First-principles data

formula; symmetry; system; theory; calculated band-gap energy [eV]; measured
TiPtHg; P4/nmm, #129; +3.6% shear strain between [100] and [001]; PBEsol+DMFT; 0.0; -
Sc2BaSnO6; R3, #146; -; HISS+SOC; 5.5; -
YIr2Zn; R3m, #160; -; HSE; 0.0; -
W3Ta; P4/mmm, #123; on the lattice of W3Mo; HSE; 0.0; -
Ag3BiTe4; C2/m, #12; -; HISS; 0.0; -
Al5As4Sb; R3m, #160; -; HSE; 1.2; -
GeSi5; I-4m2, #119; -3% uniaxial strain along [110]; HSE; 0.7; -
tetragonal zirconium oxide; -; -; LDA (VWN); 3.9; band gap 5.8 eV (tetragonal)
In2Ga2AsSb3; P-4m2, #115; on the lattice of In2Al2AsSb3; HSEsol; 0.3; -
Pb3Zn2HgTe6; C2/m, #12; on the lattice of Pb3Sn2HgTe6; HSEsol; 0.0; -
wurtzite gallium mononitride; -; -; HISS; 4.2; band gap 3.3 eV (0 K, direct)
Ir2Pt; I4/mmm, #139; -; DFT-LDA; 0.0; -